DFT results

With HISS, we obtain for CuAgZnSiSTe3 in P1 (remark: doubtful) a directional harmonic mean hole mass ⟨1/m$_{h}$*⟩⁻¹ of 0.470 m₀. With PBEsol+D3(BJ), we obtain for MgCdZn3S5 in R3m a directional harmonic mean hole mass ⟨1/m$_{h}$*⟩⁻¹ of 0.527 m₀. With rVV10, we obtain for the copper titanium chloride Cu$_{2}$TiCl$_{6}$ in R3 (remark: doubtful) a directional harmonic mean hole mass ⟨1/m$_{h}$*⟩⁻¹ of 1.437 m₀. With r²SCAN, we obtain for the sodium copper tantalum sulfide Na$_{2}$CuTaS$_{4}$ in I$\bar{4}$2m a directional harmonic mean hole mass ⟨1/m$_{h}$*⟩⁻¹ of 1.775 m₀. With AM05, we obtain for YBO$_{2}$Se in Cmc2$_{1}$ (remark: doubtful) a directional harmonic mean hole mass ⟨1/m$_{h}$*⟩⁻¹ of 0.701 m₀. With r2SCAN+rVV10, we obtain for RbKCl$_{2}$F$_{2}$ in Cmcm (remark: doubtful) a directional harmonic mean hole mass ⟨1/m$_{h}$*⟩⁻¹ of 3.066 m₀. With r²SCAN, we obtain for the calcium zinc oxide Ca$_{2}$Zn$_{3}$O$_{5}$ in R3m a directional harmonic mean hole mass ⟨1/m$_{h}$*⟩⁻¹ of 1.121 m₀. Calculations on PdIn2F6 in Fm-3m with r²SCAN yield a directional harmonic mean hole mass ⟨1/m$_{h}$*⟩⁻¹ of 1.692 m₀. With vdW-DF-C09, we obtain for Ba$_{5}$SrSSe$_{3}$Te$_{2}$ in Cm a directional harmonic mean hole mass ⟨1/m$_{h}$*⟩⁻¹ of 0.454 m₀. With r²SCAN, we obtain for the strontium calcium tin oxide Sr$_{3}$CaSn$_{2}$O$_{8}$ in Pm a directional harmonic mean hole mass ⟨1/m$_{h}$*⟩⁻¹ of 3.059 m₀, a highest Γ-point phonon frequency of the simulation cell of 606.2 1/cm and an E$_{mix}$ (ref. Ca$_{2}$SnO$_{4}$ and Sr$_{2}$SnO$_{4}$, both Pbam) of 6.837 meV/atom. With TASK, we obtain for KAg3ZrSe4 in P-43m a directional harmonic mean hole mass ⟨1/m$_{h}$*⟩⁻¹ of 0.804 m₀. Calculations on the rubidium sodium titanium oxide RbNaTiO$_{3}$ in Cmcm with r²SCAN (remark: doubtful) yield a directional harmonic mean hole mass ⟨1/m$_{h}$*⟩⁻¹ of 2.331 m₀.